1. Mg6Pt [Cmcm]: r2SCAN net magnetic moment μ 0.0 Bohr magnetons per atom
2. Ag3AsSe3 [R3c]: r2SCAN net magnetic moment μ 0.0 Bohr magnetons per atom
3. CuHg12Cd11O24 [C2/m]: r2SCAN (remark: the magnetic order is undecided) net magnetic moment μ 0.0 Bohr magnetons per atom
4. CeHf7O16 [Fm-3m]: r2SCAN0 net magnetic moment μ 0.0 Bohr magnetons per atom